DFT results

Interstitial Li at the Lomer edge dislocation in Si (space group Fd-3m) (Burgers vector 1/2⟨110⟩, line along ⟨110⟩, glide plane (001), core structure: 5/7 ring, one defect per 15.4 Å of line) was studied in r²SCAN (remark: the crystal between the cell's cores is strongly sheared), where its distance from Li to its nearest atom (at the core, charge +1) equals 2.76 Å, its Löwdin charge of Li (at the core, charge +1) equals 0.75 e, its distance of its best site from the core's centre (charge +1) equals 1.2 Å and its excess Voronoi volume of its best site in the clean core (charge +1) equals 9.2 %. Li_i at the 90° C-core Shockley partial in SiC (space group No. 216) (Burgers vector 1/6⟨112⟩, line along ⟨110⟩, glide plane (111), core structure: glide set, with the double-period reconstruction, one defect per 12.3 Å of line) was studied in r²SCAN, where its distance from Li to its nearest atom (in the bulk, charge +1) equals 1.89 Å and its Löwdin charge of Li (in the bulk, charge +1) equals 0.78 e.